Crystal	Method	Remark	Dissociation energy (T = 0 K) [eV]
gas-phase dissociation AsH2(OMe)⁻ → AsH(OMe)⁻ + H	ωB97M-V//ωB97X-D3(BJ)	not checked against measurements; the ion is at best metastable	1.53